First-principles data

| Formula | Symmetry | Case | Functional | Remark | Result | experiment |
|---|---|---|---|---|---|---|
| HfIrCoIn | F-43m | - | DFT-HSE06 | - | density of states within about 0.2 eV of the Fermi energy 0.257 states/eV per atom; DOS spin polarization near E_F 82.03 %; maximum local spin moment 1.614 μ_B | - |
| tetragonal ordered BeS0.5Se0.5 | I-42d | substitutional bromine on the sulfur site (Br_S), site fraction 1/8 | DFT-HSE06 | - | calculated widest gap in the density of states around E_F 3.163 eV; calculated energy gap between occupied and unoccupied states 0.000 eV | - |
| orthorhombic AgGa2LaRh | Cmme | substitutional copper on the silver site (Cu_Ag), site fraction 1/6 | r2SCAN+SOC | doubtful: it includes the strain energy of another functional's geometry | substitution energy E_sub -0.34 eV | - |
| CaCl2 | P42/mnm | (101) surface, 3.5 Å film | r2SCAN+D3(BJ) | - | electron affinity (EA) 1.83 eV | - |
| SbTh | - | (110) surface slab, about 11 Å thick, with gadolinium in place of the outermost thorium | DFT-PBEsol | - | average nearest-neighbor distance 3.239 Å; thickness t measured between outermost atomic centres 8.326 Å; distance from a substituted site to the nearest host atom in the film 3.174 Å | - |
| rhombohedral LaSSeTl | R3m | - | DFT-PBEsol | - | hole effective mass m_h* harmonically averaged over directions 0.360 m_e; Hill-averaged shear modulus G_H 21.14 GPa; VRH-averaged elastic modulus E 54.22 GPa; single-crystal elastic constant C11 74.77 GPa; single-crystal elastic constant C12 25.47 GPa | - |
| monoclinic Co2GeLa2Pb3Si2 | C2 | - | DFT-r2SCAN | - | density of states within about 0.4 eV of the Fermi energy 0.395 states/eV per atom; Hill-averaged shear modulus G_H 41.47 GPa; VRH-averaged elastic modulus E 105.9 GPa; ΔE_mix vs. I4mm LaCoGe2Si and I4mm LaCoPb2Si 24.5 meV atom⁻¹; Poisson's ratio (Hill) 0.277; polycrystalline longitudinal sound velocity 3.922 km s⁻¹ | - |
| monoclinic Al6NbNi3Ta2 | Cm | neutral niobium antisite on the aluminum site (Nb_Al) (site 1 of 6), 36 atoms/cell | optPBE-vdW | - | density of states within about 0.4 eV of the Fermi energy 0.668 states/eV per atom | - |
| D0c AlPt3 | - | substitutional tungsten on the aluminum site (W_Al), site fraction 1/8 | HISS | - | density of states within about 0.4 eV of the Fermi energy 0.372 states/eV per atom | - |
| orthorhombic HfSi2Ta3 | Fmm2 | neutral hafnium antisite on the tantalum site (Hf_Ta) (next to 4 Hf, 4 Si and 7 Ta), 36 atoms/cell | DFT-r2SCAN | - | average outward displacement of the defect's nearest neighbors 0.014 Å; maximum host-atom displacement 0.049 Å | - |
| monoclinic GeO2 | C2/m | - | SCAN+rVV10 | doubtful: it includes the strain energy of another functional's geometry | formation energy from the elements -1.88 eV atom⁻¹ | GeO2 (amorphous): formation enthalpy -128.3 kcal/mol (298 K, glass) |
| monoclinic GeS3Sn | P21/c | 2D sheet, 1-layer | r2SCAN+rVV10 | - | electron affinity (EA) 3.64 eV | - |
| monoclinic Se8Sn2Zr3 | C2/m | (110) surface plane, slab thickness = 13.3 Å | DFT-HSE06 | - | surface energy σ 0.34 J m⁻² | - |
| orthorhombic Ge2IrPd | Pmn21 | - | DFT-r2SCAN | - | V/N 15.8 Å^3/atom | - |
| MgMoN2 | P63/mmc | Zn substituting for Mo, 1 in 8 | M06-HF | doubtful: the moment doesn't fit the electron count, so bands are partly filled on this k-mesh | calculated widest gap in the density of states around E_F 0.422 eV; calculated energy gap between occupied and unoccupied states 0.000 eV; net μ_spin per cell 1.5 μ_B; maximum local spin moment 0.547 μ_B | - |
| epsilon-MoO3 | - | substitutional bismuth on the molybdenum site (Bi_Mo), site fraction 1/8 | DFT-r2SCAN | doubtful: it includes the strain energy of another functional's geometry | substitution energy E_sub 7.78 eV | - |